Calculated properties

We ran HSE06 band edges on the r2SCAN+rVV10 line-up on a shorted capacitor of polar (Pca21) Hf0.5Zr0.5O2 (111) between Ru(0001) electrodes (6 cation planes thick, ordered alloy, hcp Ru strained to fit the film, abrupt single-domain model, polarization counted from cubic fluorite, with 1/2 N added for each outermost cation at its top interface, polarized away from the top interface) (remark: this method missed its lab check) and found that its Schottky barrier for electrons ΦBn (P away from the contact) is 2.54 eV, its EC − EF at the interface that the polarisation points towards is 2.46 eV, its hole SBH at the interface on the tail side of the polarization vector is 3.20 eV and its p-type Schottky barrier with polarisation pointing towards the interface is 3.28 eV.

We ran DD-r2SCAN on P on Al's site in α-Al2O3 (R-3c) (net spin 0 μB at charge -2 and 1 μB at charge -3) (remark: one charge is never the lowest (negative U)) and found that its ΔQ (-2/-3) is 2.98 amu^½ Å and its maximum atomic displacement between charge states -2 and -3 is 0.37 Å.

When As on In's site in ZnInGaO4 (R3m) (ordered model, charge +2, no free-carrier scattering, 1e20 defects/cm³, averaged over directions) is calculated with r2SCAN + T-matrix and Boltzmann transport (remark: this method missed its lab check on dopants that give free carriers; the defect's scattering is probably a little low; the real, disordered material conducts heat much less well; probably a little high, from the phonon mesh), the suppression of the phonon thermal conductivity at room temperature is 14 % and the excess thermal resistivity at room temperature is 6.4 m K/kW.

When YSi (Cmcm) (Si-rich by 0.2 at.%) is calculated with r2SCAN + dilute-defect thermodynamics (remark: this method missed its lab check on diffusion in compounds), the effective diffusion activation energy, Si vacancy mechanism, c direction, 300 °C, including vacancy formation and migration is 4.39 eV, the effective diffusion activation energy, Y vacancy mechanism, c direction, 300 °C, including vacancy formation and migration is 2.87 eV, the Ea = E_f + Em for diffusion along [001] mediated by Y antisite-vacancy pairs at 300 °C, effective value is 11.83 eV and the Q_eff (Y interstitial, ∥ c, 300 °C), formation plus migration is 9.17 eV.

When the recoil ejection of SiH from the surface of H-Si(100)(2×1) with one Si-H bond on each dimer atom (kick 25° from the outward normal at a random open azimuth to the group SiH as a whole, which has 3 Si-Si bonds to the surface and whose Si lies 1.39 Å below the highest atom, 1.18 nm² cell at 0 K) is calculated with RPBE on r2SCAN geometries (remark: the same calculation in r2SCAN missed its lab check on differences between elements' cohesive energies), the neutral SiH removal energy at frozen geometry is 6.42 eV.

We ran B2GP-PLYP-D3(BJ)//ωB97X-D3(BJ) on the gas-phase dissociative ionization e⁻ + HiPr-amd → CH3CHNC(CH3)NHCH(CH3)2⁺ + CH3 + 2 e⁻ (parent molecule: N,N'-diisopropylacetamidine) (remark: this method's mean absolute error is over its lab check's limit) and found that its 0 K thermochemical threshold energy is 8.24 eV.

When a Mg interstitial defect in C-type Sc2O3 is calculated with r2SCAN with HSE06 band edges (remark: a lower state may be missing; the carriers may be the host's own; a further charge may be stable), the highest stable charge q is 2 e and the lowest stable charge state q is 0.00 e.

We ran r2SCAN + T-matrix and Boltzmann transport on a H interstitial defect in 4H-SiC (P63mc) (4H polytype, -1 charge state, free-carrier scattering neglected, directionally averaged) (remark: this method missed its lab check on dopants that give free carriers; the defect's scattering is probably a little low) and found that its defect density required to reduce the lattice thermal conductivity by 10% at room temperature is 1.1e+19 cm⁻³ and its defect density required to reduce the lattice thermal conductivity by 50% at room temperature is 2.5e+20 cm⁻³.

When gaseous RuF3(NH2) (name: amidotrifluororuthenium) is calculated with binary-encounter-Bethe (BEB) theory on Hartree-Fock orbitals with an ωB97M-V threshold (remark: not checked against measurements; its ionization threshold is unsure; Hartree-Fock's electronic state may differ from DFT's; a ground state's spin is unsure), the ⟨σ_ion v⟩ for Maxwellian electrons at kT_e = 2 eV is 4.6e-17 m³/s, the ⟨σ_ion v⟩ for Maxwellian electrons at kT_e = 3 eV is 5.6e-16 m³/s, the ⟨σ_ion v⟩ for Maxwellian electrons at kT_e = 5 eV is 5.4e-15 m³/s and the ⟨σ_ion v⟩ for Maxwellian electrons at kT_e = 10 eV is 4e-14 m³/s.

When a free-standing 0.5 nm thick (001) film of TiSi (Pnma) (8 atomic layers, both faces Si/Ti-terminated and cut 1.13 Å above the next Si/Ti layer, 300 K, current along [010]) is calculated with r2SCAN (remark: not checked against measurements), the ballistic conductance per unit width at E − EF = -0.2 eV is 4.11 G₀/nm, the ballistic conductance per unit width at E − EF = -0.1 eV is 4.88 G₀/nm, the ballistic conductance per unit width at E − EF = +0.1 eV is 4.54 G₀/nm and the ballistic conductance per unit width at E − EF = +0.2 eV is 4.68 G₀/nm.

We ran r2SCAN on substitutional Sn on the Ga site at the (111) intrinsic stacking fault in GaSb (F-43m) (in the q = +1 charge state) and found that its net atomic charge of Sn from Bader analysis, site nearest the fault plane is 0.37 e, its nearest-neighbour distance of Sn at the site closest to the fault plane is 2.814 Å, its net atomic charge of Sn from Bader analysis, far from the fault is 0.37 e and its Sn nearest-neighbour distance far from the fault plane is 2.812 Å.

When an F atom (bonded to 2 Rh of the surface) of reacted NF3 (split into N (on Rh) and 3 × F (on Rh)) on bare Rh(111) (coverage 1.01 per nm²) is calculated with r2SCAN on r2SCAN+rVV10 geometries (remark: other products may be lower), the F Bader charge (ground state) is -0.61 e, the final-state partial charge on F from Bader analysis, including the charge of the core hole is -0.03 e and the ΔN_Bader of the adsorbate (core-hole state minus ground state, overestimates charge transfer) is 0.47.

We ran PBE0-D3(BJ)/SMD//B3LYP-D4 on H2PO4⁻-induced splitting of Si(OH)3-OSiH3 (SiO2 model cluster) at its Si–O bond under aqueous conditions (3 additional explicit H₂O, etchant at 1 mol L⁻¹, associative reaction path) (remark: this method missed its lab check; in ωB97M-V/SMD it lies below a neighboring minimum, so is no barrier from that side) and found that its ΔG‡ for Si-O bond cleavage via TS3 measured from the separated reactants at 25 °C is 63.8 kJ mol⁻¹.

We ran CCSD(T)//PBE0-D3(BJ) on the gas-phase reaction GeCl3(NMe2) → GeCl2(NMe2) + Cl and found that its bond dissociation energy at 298 K (as an enthalpy) is 372.4 kJ mol⁻¹.

We ran HSE06 on Ga on the Si site in low quartz (SiO2) (total magnetic moment 1 μB for q = 0 and 0 μB for q = -1) (remark: such barriers missed their lab check, and real ones can be far lower) and found that its Marcus activation energy for hole capture by the defect in charge state -1 is 0.00 eV.

We ran HISS + transition-state theory with r2SCAN prefactors on an O vacancy in amorphous In-Ga-Zn oxide (In:Ga:Zn = 2:3:1) (174-atom sample no. 3) (remark: a learned potential made the glass; not checked against measurements) and found that its log10 D (cm²/s) at 100 °C, EF at the CBM, with trapping in charge state 0 is -29.3, its log10 D (cm²/s) at 200 °C, EF at the CBM, with trapping in charge state 0 is -23.1, its log10 D (cm²/s) at 300 °C, EF at the CBM, with trapping in charge state 0 is -19.1 and its log10 D (cm²/s) at 400 °C, EF at the CBM, with trapping in charge state 0 is -16.3.

When non-polar orthorhombic (Pbcn) HfO2 with Zr on 25% of the cation sites, with the dopants filling adjacent cation planes in turn, normal to the polar phase's c axis (supercell of Hf24Zr8O64, σij = 0 for all components) is calculated with HSE06 on r2SCAN+rVV10 geometries (remark: not checked against measurements), the highest occupied energy level vs. that of the polar Pca2_1 polymorph, aligned on the anions is -0.42 eV and the E_CBM − E_CBM(polar Pca21 phase), aligned at the anions is 0.25 eV.

When the reaction O-[C6H11]* + Hf(NMe2)4 → O-Hf(NMe2)3* + [C6H11]NMe2 (Hf(NMe2)4 = tetrakis(dimethylamido)hafnium) at a full inhibitor layer of 3-hexyne (bound by hexyne + H* → C6H11*; 2.5 per nm²) on amorphous HfO2 with 6.7 OH per nm² (1.19 nm² cell, gas at 10 Pa) is calculated with transition-state theory on r2SCAN+rVV10 (remark: not checked against measurements; an unconfirmed saddle; one patch of a glass that a learned potential made; with estimated vibrations), the Arrhenius activation energy Ea with the adsorbed state as initial state, T = 250 °C is 1.42 eV, the log10 of the forward prefactor in s⁻¹ at 250 °C, with the adsorbed state as the initial state is 9.0, the log k (base 10, k in s⁻¹) for the surface reaction from the adsorbed state at 250 °C is -4.7, the base-10 logarithm of the reverse rate coefficient in s⁻¹ at 250 °C is -0.3 and the log10 of the reactive sticking probability at 250 °C is -17.4.

We ran r2SCAN on r2SCAN+rVV10 geometries on the reaction Si-Si + H2O → Si-OH + H-Si of one molecule with one Si-Si bond in hydrogenated amorphous silicon carbide (a-SiC:H, 42 at.% H, Si40C44H60 cell) (one site selected for a low-lying transition state, d(Si–Si) = 2.4 Å, attacked Si with 3 C and 1 Si neighbors, leaving Si with 3 C and 1 Si, ∠ at the latter = 96°, 101° and 118° from this bond) (remark: not checked against measurements; the glass is a bond-switching model) and found that its insertion energy of the intact molecule from the gas phase to a site beside the bond in the empty glass is -0.25 eV.

We ran r2SCAN-D4/SMD//B3LYP-D4 with no outer waters on the aqueous conversion of [Co(C2H8N2)2(H2O)2]²⁺ (octahedral, quartet, ligand bound by 4 amine N) to [Co(C2H8N2)2(H2O)]²⁺ (square pyramidal, doublet, ligand bound by 4 amine N) (balanced by liquid water; ligand, in any protonation state: ethylenediamine) (remark: not checked against measurements) and found that its standard Gibbs energy change at 25 °C is -5.1 kJ mol⁻¹.

When the gas-phase DEA reaction e⁻ + RhF → Rh + F⁻ is calculated with PBE0-D3(BJ)//ωB97X-D3(BJ) (remark: not checked against measurements; a ground state's spin is unsure; an atom's spin-orbit lowering may be too small), the 0 K thermochemical threshold energy is 0.63 eV.

When the TiI4 + SiH3 → TiI3 + SiH3I reaction with all species adsorbed on Si/Ti-terminated Ti5Si3(0001) is calculated with harmonic transition-state theory on optB88-vdW//rev-vdW-DF2 (remark: the same calculation in rev-vdW-DF2 missed its lab check on barriers; the program warned about an electronic state; an adsorbate has partly split; its magnetic state may differ from rev-vdW-DF2's), the log10(k_rev/s⁻¹) at 300 °C, per site at unit coverages is -3.6.

When the reaction H* + H* → H2(g) (recombinative desorption) at the two atoms of one dimer (Ge-H and Si-H) on otherwise clean Ge(001)-(2×1) surface (A = 2.56 nm² per surface cell) is calculated with RPBE//r2SCAN+rVV10 (remark: not checked against measurements; other bonds change too; the surface rearranged as it relaxed), the reaction energy ΔEr to the isolated products is 1.06 eV, the pre-desorption reaction energy (to adsorbed products) is 1.09 eV and the desorption energy E_des (gaseous product) is -0.03 eV.

When gaseous W(CO)(PH3) (name: carbonyl(phosphine)tungsten) is calculated with binary-encounter-Bethe (BEB) theory on Hartree-Fock orbitals with an ωB97M-V threshold (remark: not checked against measurements; Hartree-Fock's electronic state may differ from DFT's), the maximum total ionisation cross section by electron impact is 14.3 Å² and the electron impact energy at maximum σ_ion is 66 eV.

We ran scalar-relativistic Hartree-Fock on an isolated S⁰–W⁰ atom pair (unrestricted formalism, lowest electronic state obtained) (remark: unlike r2SCAN's) and found that its Nα − Nβ at R = 0.4 Å is 2, its Nα − Nβ at R = 0.6 Å is 2, its Nα − Nβ at R = 0.8 Å is 2, its Nα − Nβ at R = 0.9 Å is 2, its Nα − Nβ at R = 1.1 Å is 2 and its Nα − Nβ at R = 1.2 Å is 6.

When cation-codoped polar orthorhombic HfO2 containing La (12.5% of cation sites) and Nb (12.5% of cation sites) (no applied stress, one quasirandom Hf24La4Nb4O64 supercell, lowest-energy route found for polarity inversion of 32 f.u., path unconstrained) is calculated with PBEsol (remark: not checked against measurements), the barrier height for polarization switching is 5.1 meV per formula unit.

We ran r2SCAN-D4/SMD//B3LYP-D4 with 12 explicit outer waters on the aqueous equilibrium [Cr(NH3)4(H2O)2]³⁺ ⇌ [Cr(NH3)4(OH)(H2O)]²⁺ + H⁺ (remark: the same calculation in ωB97M-V/SMD missed its lab check; the method's mean absolute error on like measurements is 2.6 log units) and found that its acid dissociation constant (pKa) at 25 °C is 0.0.

When gaseous CClBrI (name: bromochloroiodomethyl radical) is calculated with binary-encounter-Bethe (BEB) theory on Hartree-Fock orbitals with an ωB97M-V threshold (remark: not checked against measurements), the σ_ion (total, electron impact, 8 eV) is 0.00398 Å², the σ_ion (total, electron impact, 10 eV) is 0.260 Å², the σ_ion (total, electron impact, 12 eV) is 0.911 Å², the σ_ion (total, electron impact, 15 eV) is 2.94 Å², the σ_ion (total, electron impact, 20 eV) is 6.23 Å² and the σ_ion (total, electron impact, 30 eV) is 10.4 Å².

When an F atom (bonded to Al of the surface; accepting an H bond from F, accepting 2 H bonds from N) of reacted F2 (split into HF (with H from the slab, with no bond to the surface) and F (on Al)) on AlN(0001) with NH2 (θ = 3/4) and NH3 (θ = 1/4) coadsorbed on separate top-layer Al atoms (areal coverage of 1.00 per square nanometer) is calculated with PBEsol ΔSCF on r2SCAN+rVV10 geometries (remark: its lab check passed, but had no case like this; the slab has an unscreened polarization field; the slab's own field lowers the top's lines by roughly 0.55 eV against the substrate's; other products may be lower), the BE(F 1s) relative to E_vac of the surface prior to adsorption (single-line experimental calibration) is 689.61 eV.

We ran RPBE//rev-vdW-DF2 on CH2CHCH2 adlayer on the Ir(211) surface (in-plane cell area 1.09 nm²) (remark: a forced packing, past saturation) and found that its E_f per adsorbate at 6.4 nm⁻² (average, referenced to CH4(g) and H2(g)) is 3.90 eV and its E_f per adsorbate at 7.3 nm⁻² (average, referenced to CH4(g) and H2(g)) is 4.14 eV.

When the gas-phase dissociative electron attachment e⁻ + Zn(OiPr)2 → Zn(OiPr) + OiPr⁻ is calculated with ωB97M-V//ωB97X-D3(BJ) (remark: not checked against measurements), the 0 K thermochemical threshold energy is 1.92 eV.

We ran HSE06 (partly with r2SCAN force constants) + T-matrix and Boltzmann transport on Zn on the Zr site in baddeleyite (ZrO2) (defects of charge -2, no scattering by free electrons or holes, mean over crystal directions) (remark: the same calculation in r2SCAN missed its lab check on dopants that give free carriers; the defect's scattering is probably a little low; the host's anharmonic force constants fit less well than usual) and found that its lattice thermal conductivity at room temperature for a defect concentration of 1 × 10¹⁷ cm⁻³ is 11.1 W/m-K, its κL at room temperature with 1 × 10¹⁸ defects/cm³ is 11.1 W/m-K, its kL (300 K, defect conc. 1e19 cm⁻³) is 10.7 W/m-K, its phonon thermal conductivity at room temperature and a defect density of 1 × 10²⁰ cm⁻³ is 8.77 W/m-K and its phonon heat conductivity for 1 × 10²¹ defects per cubic centimeter at room temperature is 4.79 W/m-K.